Simulation summary

A copper-on-hafnium substitution in zircon-type hafnium silicate (substitution level 1/8) was studied in SOGGA (remark: doubtful: the cell isn't fully relaxed), where its substitution energy equals 13.50 eV.
Within MACE-MPA-0 (machine-learned potential), Sb substituting for Si in MgCu2SiS4 in I-42m (1 in 4) is found to have a substitution energy of 2.17 eV.
Within r2SCAN, a cadmium-on-indium substitution in Mg₅PdIn in P4/mmm (substitution level 1/4) is found to have a substitution energy of 0.34 eV.
Within PBEsol, a silver-on-nickel substitution (9-fold site) in Mg₃TiNi₄ in P4/mmm (substitution level 1/16) is found to have a substitution energy of 0.80 eV.
Within PET-OMat-S (machine-learned potential), a cadmium-on-gallium substitution (site 1 of 3) in Ga₅Al₂Sb₇ in P1 (substitution level 1/10) is found to have a substitution energy of 0.45 eV.
Within PET-OMat-S (machine-learned potential), In substituting for Mg (next to 2 Ag, 9 Mg and 3 Rh) in Mg3RhAg in C2/c (1 in 18) is found to have a substitution energy of -0.03 eV.
Within r2SCAN, a hafnium-on-molybdenum substitution in A15 Mo₃Ir (substitution level 1/24) is found to have a substitution energy of -0.72 eV.
Within r2SCAN+D3(BJ)-ATM, a bismuth-on-tin substitution in Sr₂SnI₆ in R3̄m (substitution level 1/4) is found to have a substitution energy of 1.24 eV.
A zinc-on-aluminum substitution in Ir₇Al in Fm3̄m (substitution level 1/4) was studied in r2SCAN, where its substitution energy equals 1.48 eV.
Sn substituting for In in ZnIn2 in Fm-3m (1 in 16) was studied in r2SCAN, where its substitution energy equals 0.24 eV.
A hafnium-on-yttrium substitution in YNi₃Zn₂ in Cmmm (substitution level 1/6) was studied in HSE06, where its substitution energy equals 0.69 eV.
A manganese-on-cobalt substitution in Sc₂RuCo in P4/mmm (substitution level 1/8) was studied in MACE-MPA-0 (machine-learned potential), where its substitution energy equals 0.83 eV.